Simulation summary

zinc titanium oxide Zn6TiO8 [Fm-3m], +1.5% uniaxial strain along [111] | r²SCAN | lowest optical phonon frequency at Γ (imaginary shown as negative) 54.01 1/cm | ε_∞ (isotropic average) 4.718 | static refractive index n(0) averaged over directions 2.172 | n_e − n_o 0.015
SrPd2Sb [R-3m] | r²SCAN | phonon-induced electrical resistivity parallel to the basal plane at 300 K 15.57 μΩ-cm | ρ_c (phonon-limited, 300 K) 238.7 μΩ-cm | EPC constant λ 0.392 | mean free path of electrons at 300 K 7.375 nm
As3In5P2 [I-4m2] | GFN1-xTB (tight binding) | lowest optical phonon frequency at Γ (imaginary shown as negative) 12.98 1/cm
2H-silicon carbide, started as wurtzite | RPA@r2SCAN | relative energy E_rel (reference: P63mc structure) 3.00 meV/atom